Simulation summary

formula, space group, case, theory, remark, result
a-InZnO (In:Zn = 5:1), -, "In atom (bonded to 6 O; to 5 O without the defect; 3.95 Å from the defect) at an O vacancy with one H 4.1 Å away (charge +1; as H on metal; the missing O was bonded to 4 In; the metals nearest to the vacant site are In at 2.2 Å, In at 2.3 Å, In at 2.5 Å, In at 2.7 Å and Zn at 2.9 Å)", r²SCAN, "not checked against measurements; a learned potential made the glass; without the cell's charged background, about 0.2 eV higher per unit of positive charge; with the core hole its sign may differ", "ΔE_B(In 1s, initial state) with respect to the pristine-film In average 0.15 eV; In 1s BE shift (initial state only, same atom, defective minus pristine) -0.10 eV"
dissociation of adsorbed Al(CH3)Cl into Al(CH3)* and Cl* on Al-terminated ZrAl3(110) (D0₂₃ structure), -, -, harmonic transition-state theory on RPBE//rev-vdW-DF2, -, "log10(k_f/s⁻¹) at 200 °C 11.7; log10(k_f/s⁻¹) at 300 °C 11.9; log10(k_f/s⁻¹) at 400 °C 12.0; log10 of the reverse rate coefficient in s⁻¹ per surface site at 300 °C, for unit coverages of the reacting species 10.8"
monoclinic HfO2, "P2_1/c, #14", "In incorporated on the Hf sublattice adjacent to Zr incorporated on the Hf sublattice, charge +1, spin 1, about C1 symmetry, nucleus: Zr with 7 O at 2.04 to 2.22 Å, part of the defect, 2.15 Å from the atom with the most spin", HSE06, -, atomic spin population (Voronoi partitioning) -0.017 electrons; s contribution to the site's PAW-sphere spin magnetisation -0.003 electrons; spin-up minus spin-down p occupation in the atom's PAW sphere -0.001 electrons; d-orbital spin population in the atom's PAW sphere -0.013 electrons
acid dissociation [Pt(C3H3O4)(H2O)3]⁺(aq) ⇌ [Pt(C3H2O4)(H2O)2](aq) + H2O + H⁺(aq), -, "ligand, in any protonation state: malonate", r2SCAN-D4/SMD//B3LYP-D4 with 12 explicit outer waters, the same calculation in ωB97M-V/SMD missed its lab check; the method's mean absolute error on like measurements is 2.6 log units, acid dissociation constant (pKa) at 25 °C -2.9